DFT results

According to r²SCAN+rVV10, a gain peak (mostly the O-H stretch of weakly hydrogen-bonded OH bonded to Si) in the infrared difference spectrum (after less before, reacting groups only, field normal to the surface, 20 cm-1 line width) of the step Si-O-H* + HfCl4 → Si-O-HfCl3* + HCl (earlier: SiCl4 binds at O-H and loses Cl as HCl, then H2O replaces the grafted group's Cl with OH, releasing HCl (three times)) on α-cristobalite SiO2(101) with 4.9 single silanols per nm² (1.6 nm² cell) (remark: not checked against measurements; the product may have lower forms) has an IR intensity gain per cell, expressed as a single line of equal peak height of 110 km/mol.
At the r²SCAN+rVV10 level, a gain peak (mostly the umbrella of CH3 bonded to Si) in the infrared difference spectrum (after less before, reacting groups only, field normal to the surface, 20 cm-1 line width) of the step SiMe3(NMe2) → SiMe3* + NMe2* on bare GaN(10-10) (1.0 nm² cell) (remark: not checked against measurements; the product may have lower forms) shows an IR intensity gain per cell, expressed as a single line of equal peak height of 27 km/mol.
According to r²SCAN+rVV10, a gain peak (mostly the antisymmetric C-H stretch of CH2 bonded to C and Zn) in the infrared difference spectrum (after less before, reacting groups only, field normal to the surface, 20 cm-1 line width) of the step ZnEt2 → ZnEt* + Et* on bare (110)-oriented Mo (supercell cross-section 1.1 nm²) (remark: not checked against measurements; the product may have lower forms) has an IR intensity gain per cell, expressed as a single line of equal peak height of 11 km/mol.
According to r²SCAN+rVV10, a gain peak (mostly the O-H stretch of hydrogen-bonded OH bonded to two Zn) in the infrared difference spectrum (after less before, reacting groups only, field normal to the surface, 20 cm-1 line width) of the step O-H* + O-ZnEt* → (O)2Zn* + C2H6 (earlier: ZnEt2 binds at O-H and loses Et as C2H6) on amorphous InGaZnO4 with 6.9 OH/nm² (supercell cross-section 1.2 nm²) (remark: not checked against measurements; one small patch, and a learned potential made the glass; the product may have lower forms) has an IR intensity gain per cell, expressed as a single line of equal peak height of 19 km/mol.
At the r²SCAN+rVV10 level, a gain peak (mostly the symmetric N-H stretch of weakly hydrogen-bonded NH2 bonded to Si) in the infrared difference spectrum (after less before, reacting groups only, field normal to the surface, 20 cm-1 line width) of the step N-H* + HfCl4 → N-HfCl3* + HCl on amorphous Si3N4 with 4.3 NH2/nm² and 4.3 NH/nm² (supercell cross-section 1.2 nm²) (remark: not checked against measurements; one small patch, and a learned potential made the glass; the product may have lower forms) shows an IR intensity gain per cell, expressed as a single line of equal peak height of 4.5 km/mol.
According to r²SCAN+rVV10, a gain peak (mostly the rock of CH3 bonded to N; the higher in wavenumber of 2 such) in the infrared difference spectrum (after less before, reacting groups only, field normal to the surface, 20 cm-1 line width) of the step SiMe3(NMe2) → SiMe3* + NMe2* on bare monoclinic HfO2(-111) (1.3 nm² cell) (remark: not checked against measurements; the product may have lower forms) has an IR intensity gain per cell, expressed as a single line of equal peak height of 5.8 km/mol.
According to r²SCAN+rVV10, a gain peak (mostly the O-H stretch of weakly hydrogen-bonded OH bonded to two Ir) in the infrared difference spectrum (after less before, reacting groups only, field normal to the surface, 20 cm-1 line width) of the step Ru(EtCp)2 → C14H17Ru* + H* (Ru(EtCp)2 dissociates at a C-H bond of an ethyl's CH3) on Ir(111) with 0.25 ML of O in fcc hollows, (2×2) (supercell cross-section 1.0 nm²) (remark: not checked against measurements; the product may have lower forms) has an IR intensity gain per cell, expressed as a single line of equal peak height of 7.9 km/mol.
At the r²SCAN+rVV10 level, a gain peak (mostly the umbrella of CH3 bonded to three Ru) in the infrared difference spectrum (after less before, reacting groups only, field normal to the surface, 20 cm-1 line width) of the step GaMe3 → GaMe2* + Me* on bare (0001)-oriented Ru (supercell cross-section 1.0 nm²) (remark: not checked against measurements; the product may have lower forms) shows an IR intensity gain per cell, expressed as a single line of equal peak height of 12 km/mol.
According to r²SCAN+rVV10, a gain peak (mostly the umbrella of CH3 bonded to N) in the infrared difference spectrum (after less before, reacting groups only, field normal to the surface, 20 cm-1 line width) of the step Ge-H* + Hf(NMe2)4 → Ge-Hf(NMe2)3* + HNMe2 on (2×1)-reconstructed Ge(100) surface with each dimer atom capped by a single H (supercell cross-section 1.3 nm²) (remark: not checked against measurements; the product may have lower forms) has an IR intensity gain per cell, expressed as a single line of equal peak height of 14 km/mol.
At the r²SCAN+rVV10 level, a gain peak (mostly the symmetric Si-H stretch of SiH3 bonded to Ge) in the infrared difference spectrum (after less before, reacting groups only, field normal to the surface, 20 cm-1 line width) of the step SiH3Cl(g) → SiH3* + Cl* (at neighbouring atoms of two dimers in one row (bare Ge and bare Ge)) on Si(001)-(2×1) surface terminated with hydrogen except at the reaction site (supercell cross-section 2.4 nm²) (remark: not checked against measurements; the product may have lower forms) shows an IR intensity gain per cell, expressed as a single line of equal peak height of 20 km/mol.
According to r²SCAN+rVV10, a gain peak (mostly the umbrella of CH3 bonded to C) in the infrared difference spectrum (after less before, reacting groups only, field normal to the surface, 20 cm-1 line width) of the step Ru(dmbd)(CO)3 → Ru(dmbd)(CO)2* + CO* (dmbd = 2,3-dimethylbutadiene) on bare (111)-oriented Al (supercell cross-section 1.1 nm²) (remark: not checked against measurements; the product may have lower forms) has an IR intensity gain per cell, expressed as a single line of equal peak height of 1.8 km/mol.